{"formula": "BiCd₂Cl₇ (101) surface", "sg": "P2₁, No. 4", "xc": "r²SCAN+rVV10", "surface energy per unit area [J/m²]": 0.17}
{"formula": "Zr₃PtB₃", "sg": "Cmmm, No. 65", "xc": "DFT-r2SCAN", "atomic volume [Å3/atom]": 13.5}
{"formula": "ZrVO₃", "sg": "R3c, No. 161", "case": "double counting: following, bands: pbesol, kelvin: 600", "xc": "PBEsol+DMFT at 600 K, paramagnetic", "gap in the paramagnetic DMFT spectral function [eV]": 2.5, "maximum single-axis long-lived local moment of the paramagnetic phase from DMFT [μ_B]": 2.87, "largest DMFT instantaneous local moment m_inst along the spin quantisation axis [μ_B]": 2.97}
{"formula": "tetragonal BaO2", "sg": "I4/mmm", "xc": "DFT-r2SCAN", "compression modulus [GPa]": 77, "expt.": "bulk modulus = 105 GPa"}